[r²SCAN] amorphous In-Ga-Zn oxide (In:Ga:Zn = 2:3:1), O atom (bonded to 3 Ga; 2.25 Å from the defect) at interstitial H (charge -1; as H on metal; nearest metals Ga at 1.6 Å, Ga at 2.3 Å, Ga at 2.5 Å, Ga at 2.7 Å and Ga at 3.0 Å) (remark: not checked against measurements; a learned potential made the glass; usually not the lowest form at this charge; without the cell's charged background, about 0.2 eV higher per unit of positive charge; with the core hole its sign may differ): initial-state ΔBE(O 1s) vs. the O mean in the defect-free film = 0.08 eV, initial-state chemical shift of the O 1s XPS binding energy from the same atom's defect-free value = -0.11 eV
[r²SCAN] non-crystalline Ga-Zn oxide of metal composition Ga:Zn = 2:1, O atom (bonded to 2 Ga and 1 Zn; 1.71 Å from the defect) at interstitial H (charge -1; as a hydroxyl; nearest metals Ga at 2.5 Å, Zn at 2.5 Å, Zn at 2.5 Å, Zn at 2.6 Å and Ga at 2.7 Å) (remark: not checked against measurements; a learned potential made the glass; metals trap two of the electrons; includes a lasting rearrangement of the glass; without the cell's charged background, about 0.2 eV higher per unit of positive charge; with the core hole its sign may differ): initial-state ΔBE(O 1s) vs. the O mean in the defect-free film = 0.00 eV, initial-state chemical shift of the O 1s XPS binding energy from the same atom's defect-free value = 0.35 eV
[r²SCAN] non-crystalline Ga-Zn oxide of metal composition Ga:Zn = 1:5, O atom (bonded to 1 Ga and 3 Zn; to 1 Ga and 2 Zn without the defect; 3.13 Å from the defect) at an O vacancy with one H 2.3 Å away (charge -1; as H on metal; the missing O was bonded to 2 Ga and 1 Zn; the metals nearest to the vacant site are Ga at 1.6 Å, Ga at 1.8 Å, Zn at 2.5 Å, Zn at 2.9 Å and Zn at 3.3 Å) (remark: not checked against measurements; a learned potential made the glass; metals trap two of the electrons, and in HSE06 such forms are almost never as stable as charge +1; without the cell's charged background, about 0.2 eV higher per unit of positive charge; with the core hole its sign may differ): initial-state ΔBE(O 1s) vs. the O mean in the defect-free film = -0.19 eV, initial-state chemical shift of the O 1s XPS binding energy from the same atom's defect-free value = 0.03 eV
[r²SCAN] amorphous In-Zn oxide (In:Zn = 2:1), O atom (bonded to 3 In; 2.93 Å from the defect) at an O vacancy (charge 0; the missing O was bonded to 3 In and 1 Zn; nearest metals In at 1.2 Å, In at 2.2 Å, In at 2.4 Å, Zn at 2.6 Å and In at 3.6 Å) (remark: not checked against measurements; a learned potential made the glass; it may ionize in a larger cell; with the core hole its sign may differ): initial-state ΔBE(O 1s) vs. the O mean in the defect-free film = -0.05 eV, initial-state chemical shift of the O 1s XPS binding energy from the same atom's defect-free value = 0.05 eV
[r²SCAN] amorphous In-Ga-Zn-O (In:Ga:Zn = 3:2:1), O atom (bonded to 1 In, 1 Ga and 1 Zn; 2.78 Å from the defect) at an O vacancy (charge +2; the missing O was bonded to 1 Ga and 3 Zn; nearest metals Zn at 2.4 Å, Zn at 2.5 Å, Zn at 2.6 Å, Ga at 2.7 Å and In at 3.1 Å) (remark: not checked against measurements; a learned potential made the glass; without the cell's charged background, about 0.2 eV higher per unit of positive charge; with the core hole its sign may differ): initial-state ΔBE(O 1s) vs. the O mean in the defect-free film = -0.06 eV, initial-state chemical shift of the O 1s XPS binding energy from the same atom's defect-free value = 0.04 eV
[r²SCAN] amorphous In-Ga-Zn oxide (In:Ga:Zn = 1:1:4), O atom (bonded to 4 Zn; 2.58 Å from the defect) at an O vacancy (charge 0; the missing O was bonded to 4 Zn; nearest metals Zn at 1.6 Å, Zn at 1.9 Å, Zn at 1.9 Å, Zn at 3.0 Å and In at 3.6 Å) (remark: not checked against measurements; a learned potential made the glass; with the core hole its sign may differ): initial-state ΔBE(O 1s) vs. the O mean in the defect-free film = 0.06 eV, initial-state chemical shift of the O 1s XPS binding energy from the same atom's defect-free value = 0.07 eV
[r²SCAN] non-crystalline In-Ga oxide of metal composition In:Ga = 2:1, O atom (bonded to 2 In and 1 Ga; to 3 In and 1 Ga without the defect; 3.07 Å from the defect) at interstitial H (charge -1; as a hydroxyl; nearest metals Ga at 2.4 Å, In at 2.5 Å, In at 2.7 Å, In at 2.9 Å and In at 3.0 Å) (remark: not checked against measurements; a learned potential made the glass; the structure isn't a minimum in HSE06; it may ionize in a larger cell; metals trap two of the electrons, and in HSE06 such forms are almost never as stable as charge +1; without the cell's charged background, about 0.2 eV higher per unit of positive charge; with the core hole its sign may differ): initial-state ΔBE(O 1s) vs. the O mean in the defect-free film = 0.05 eV, initial-state chemical shift of the O 1s XPS binding energy from the same atom's defect-free value = -0.45 eV
[r²SCAN] amorphous In-Ga-Zn-O (In:Ga:Zn = 10:1:1), O atom (bonded to 4 In; 3.57 Å from the defect) at an O vacancy (charge +2; the missing O was bonded to 4 In; nearest metals In at 2.2 Å, In at 2.4 Å, In at 2.7 Å, In at 2.8 Å and In at 3.5 Å) (remark: not checked against measurements; a learned potential made the glass; without the cell's charged background, about 0.2 eV higher per unit of positive charge; with the core hole its sign may differ): initial-state ΔBE(O 1s) vs. the O mean in the defect-free film = 0.40 eV, initial-state chemical shift of the O 1s XPS binding energy from the same atom's defect-free value = 0.13 eV
[r²SCAN] amorphous In-Ga-Zn-O (In:Ga:Zn = 2:1:3), O atom (bonded to 1 In, 1 Ga and 2 Zn; 2.81 Å from the defect) at an O vacancy (charge +2; the missing O was bonded to 2 In and 1 Zn; nearest metals In at 2.3 Å, In at 2.5 Å, Zn at 2.8 Å, Ga at 2.9 Å and Ga at 3.0 Å) (remark: not checked against measurements; a learned potential made the glass; without the cell's charged background, about 0.2 eV higher per unit of positive charge; with the core hole its sign may differ): initial-state ΔBE(O 1s) vs. the O mean in the defect-free film = -0.39 eV, initial-state chemical shift of the O 1s XPS binding energy from the same atom's defect-free value = 0.06 eV
[r²SCAN] amorphous Ga2O3, O atom (neighbours Ga at 1.86 Å (which has 4 O), Ga at 1.90 Å (5 O), Ga at 2.02 Å (6 O)), defect-free, quenched sample 8 (remark: not checked against measurements; a learned potential made the glass): initial-state ΔBE(O 1s) vs. the O mean in the defect-free film = 0.05 eV
[r²SCAN] amorphous In-Ga-Zn-O (In:Ga:Zn = 1:4:1), O atom (bonded to 2 Ga and 1 Zn; 2.62 Å from the defect) at an O vacancy holding two H (charge 0; as two H on metals; the missing O was bonded to 2 Ga and 1 Zn; nearest metals Ga at 1.8 Å, Ga at 2.4 Å, Zn at 2.6 Å, Ga at 3.0 Å and Ga at 3.6 Å) (remark: not checked against measurements; a learned potential made the glass; includes a lasting rearrangement of the glass; with the core hole its sign may differ): initial-state ΔBE(O 1s) vs. the O mean in the defect-free film = 0.10 eV, initial-state chemical shift of the O 1s XPS binding energy from the same atom's defect-free value = 0.52 eV
[r²SCAN] non-crystalline Ga-Zn oxide of metal composition Ga:Zn = 1:2, O atom (bonded to 1 Ga and 2 Zn; 3.31 Å from the defect) at an O vacancy holding one H (charge +1; as H on metal; the missing O was bonded to 1 Ga and 2 Zn; nearest metals Ga at 1.8 Å, Zn at 1.9 Å, Zn at 2.6 Å, Zn at 3.4 Å and Ga at 3.4 Å) (remark: not checked against measurements; a learned potential made the glass; without the cell's charged background, about 0.2 eV higher per unit of positive charge; with the core hole its sign may differ): initial-state ΔBE(O 1s) vs. the O mean in the defect-free film = -0.24 eV, initial-state chemical shift of the O 1s XPS binding energy from the same atom's defect-free value = 0.06 eV
[r²SCAN] amorphous In-Ga-Zn-O (In:Ga:Zn = 1:3:6), O atom (bonded to 4 Zn; 3.30 Å from the defect) at an O vacancy (charge 0; the missing O was bonded to 2 Ga and 1 Zn; nearest metals Ga at 1.0 Å, Ga at 2.0 Å, Zn at 2.4 Å, Zn at 3.1 Å and Zn at 3.6 Å) (remark: not checked against measurements; a learned potential made the glass; with the core hole its sign may differ): initial-state ΔBE(O 1s) vs. the O mean in the defect-free film = -0.40 eV, initial-state chemical shift of the O 1s XPS binding energy from the same atom's defect-free value = 0.04 eV
[r²SCAN] non-crystalline In-Ga oxide of metal composition In:Ga = 1:2, O atom (bonded to 3 Ga; 3.58 Å from the defect) at interstitial H (charge +1; as a hydroxyl; nearest metals Ga at 2.3 Å, Ga at 2.7 Å, In at 2.7 Å, Ga at 2.8 Å and Ga at 2.9 Å) (remark: not checked against measurements; a learned potential made the glass; includes a lasting rearrangement of the glass; without the cell's charged background, about 0.2 eV higher per unit of positive charge; with the core hole its sign may differ): initial-state ΔBE(O 1s) vs. the O mean in the defect-free film = 0.02 eV, initial-state chemical shift of the O 1s XPS binding energy from the same atom's defect-free value = 0.01 eV
[r²SCAN] non-crystalline Ga-Zn oxide of metal composition Ga:Zn = 5:1, O atom (bonded to 3 Ga; 2.43 Å from the defect) at an O vacancy holding two H (charge 0; as two H on metals; the missing O was bonded to 3 Ga; nearest metals Ga at 1.7 Å, Ga at 1.9 Å, Ga at 2.3 Å, Ga at 3.3 Å and Ga at 3.4 Å) (remark: not checked against measurements; a learned potential made the glass; with the core hole its sign may differ): initial-state ΔBE(O 1s) vs. the O mean in the defect-free film = 0.83 eV, initial-state chemical shift of the O 1s XPS binding energy from the same atom's defect-free value = -0.01 eV
[r²SCAN] amorphous In-Ga-Zn-O (In:Ga:Zn = 1:2:1), O atom (bonded to 3 Ga; 3.84 Å from the defect) at an O vacancy (charge +2; the missing O was bonded to 1 In, 1 Ga and 1 Zn; nearest metals In at 2.1 Å, Zn at 2.3 Å, Ga at 2.6 Å, Ga at 3.7 Å and Ga at 3.9 Å) (remark: not checked against measurements; a learned potential made the glass; without the cell's charged background, about 0.2 eV higher per unit of positive charge; with the core hole its sign may differ): initial-state ΔBE(O 1s) vs. the O mean in the defect-free film = 0.13 eV, initial-state chemical shift of the O 1s XPS binding energy from the same atom's defect-free value = -0.04 eV
[r²SCAN] amorphous In-Ga-Zn oxide (In:Ga:Zn = 3:1:2), O atom (bonded to 1 Ga and 3 Zn; 3.60 Å from the defect) at an O vacancy with one H 2.8 Å away (charge -1; as H on metal; the missing O was bonded to 2 In, 1 Ga and 1 Zn; the metals nearest to the vacant site are In at 1.5 Å, In at 2.1 Å, Zn at 2.2 Å, Ga at 2.2 Å and Ga at 3.4 Å) (remark: not checked against measurements; a learned potential made the glass; metals trap two of the electrons, and in HSE06 such forms are almost never as stable as charge +1; without the cell's charged background, about 0.2 eV higher per unit of positive charge; with the core hole its sign may differ): initial-state ΔBE(O 1s) vs. the O mean in the defect-free film = -0.11 eV, initial-state chemical shift of the O 1s XPS binding energy from the same atom's defect-free value = -0.04 eV
[r²SCAN] non-crystalline In-Zn oxide of metal composition In:Zn = 5:1, O atom (neighbours Zn at 1.98 Å (which has 5 O), Zn at 2.02 Å (4 O), In at 2.11 Å (6 O), In at 2.40 Å (6 O)), undefected host, quenched structure no. 7 (remark: not checked against measurements; a learned potential made the glass): initial-state ΔBE(O 1s) vs. the O mean in the defect-free film = -0.12 eV
[r²SCAN] amorphous In-Ga-Zn oxide (In:Ga:Zn = 4:1:1), O atom (neighbours Ga at 1.85 Å (which has 4 O), In at 2.06 Å (5 O), In at 2.14 Å (5 O); 2.33 Å from the defect) at an O vacancy (charge +2; the missing O was bonded to 2 In and 1 Ga; nearest metals In at 2.5 Å, Ga at 2.6 Å, In at 2.6 Å, In at 3.2 Å and In at 3.5 Å) (remark: not checked against measurements; a learned potential made the glass; without the cell's charged background, about 0.2 eV higher per unit of positive charge; with the core hole its sign may differ): initial-state ΔBE(O 1s) vs. the O mean in the defect-free film = 0.60 eV, initial-state chemical shift of the O 1s XPS binding energy from the same atom's defect-free value = 0.69 eV
[r²SCAN] amorphous In-Zn oxide (In:Zn = 1:5), O atom (of a hydroxyl; neighbours Zn at 2.04 Å (which has 4 O), Zn at 2.05 Å (4 O), In at 2.14 Å (5 O); H at 0.979 Å; 0.98 Å from the defect) at interstitial H (charge +1; as a hydroxyl; nearest metals In at 2.5 Å, Zn at 2.5 Å, Zn at 2.6 Å, Zn at 2.8 Å and Zn at 2.8 Å) (remark: not checked against measurements; a learned potential made the glass; includes a lasting rearrangement of the glass; without the cell's charged background, about 0.2 eV higher per unit of positive charge; with the core hole its sign may differ): initial-state ΔBE(O 1s) vs. the O mean in the defect-free film = 1.03 eV, initial-state chemical shift of the O 1s XPS binding energy from the same atom's defect-free value = 0.90 eV
[r²SCAN] non-crystalline In-Ga oxide of metal composition In:Ga = 3:1, O atom (bonded to 3 In and 1 Ga; to 2 In and 1 Ga without the defect; 3.65 Å from the defect) at an O vacancy holding two H (charge +2; as one H on metal and a hydroxyl; the missing O was bonded to 3 In and 1 Ga; nearest metals In at 2.1 Å, Ga at 2.2 Å, In at 2.2 Å, In at 2.5 Å and In at 3.4 Å) (remark: not checked against measurements; a learned potential made the glass; without the cell's charged background, about 0.2 eV higher per unit of positive charge; with the core hole its sign may differ): initial-state ΔBE(O 1s) vs. the O mean in the defect-free film = 0.43 eV, initial-state chemical shift of the O 1s XPS binding energy from the same atom's defect-free value = 0.34 eV
[r²SCAN] non-crystalline Ga-Zn oxide of metal composition Ga:Zn = 1:1, O atom (bonded to 1 Ga and 2 Zn; 3.32 Å from the defect) at interstitial H (charge -1; as a hydroxyl; nearest metals Zn at 2.2 Å, Zn at 2.3 Å, Zn at 2.4 Å, Zn at 2.5 Å and Zn at 2.8 Å) (remark: not checked against measurements; a learned potential made the glass; metals trap two of the electrons; includes a lasting rearrangement of the glass; without the cell's charged background, about 0.2 eV higher per unit of positive charge; with the core hole its sign may differ): initial-state ΔBE(O 1s) vs. the O mean in the defect-free film = -0.37 eV, initial-state chemical shift of the O 1s XPS binding energy from the same atom's defect-free value = 0.01 eV
[r²SCAN] amorphous In-Zn oxide (In:Zn = 1:2), O atom (bonded to 1 In and 4 Zn; 3.12 Å from the defect) at interstitial H (charge -1; as H on metal; nearest metals Zn at 1.6 Å, Zn at 1.7 Å, In at 2.8 Å, Zn at 2.8 Å and Zn at 3.3 Å) (remark: not checked against measurements; a learned potential made the glass; usually not the lowest form at this charge; without the cell's charged background, about 0.2 eV higher per unit of positive charge; with the core hole its sign may differ): initial-state ΔBE(O 1s) vs. the O mean in the defect-free film = 0.07 eV, initial-state chemical shift of the O 1s XPS binding energy from the same atom's defect-free value = -0.07 eV
[r²SCAN] non-crystalline In-Ga oxide of metal composition In:Ga = 1:1, O atom (bonded to 1 In and 2 Ga; 2.83 Å from the defect) at an O vacancy holding two H (charge +2; as one H on metal and a hydroxyl; the missing O was bonded to 2 In and 2 Ga; nearest metals Ga at 2.0 Å, In at 2.3 Å, Ga at 2.3 Å, In at 3.0 Å and In at 3.3 Å) (remark: not checked against measurements; a learned potential made the glass; without the cell's charged background, about 0.2 eV higher per unit of positive charge; with the core hole its sign may differ): initial-state ΔBE(O 1s) vs. the O mean in the defect-free film = -0.02 eV, initial-state chemical shift of the O 1s XPS binding energy from the same atom's defect-free value = 0.01 eV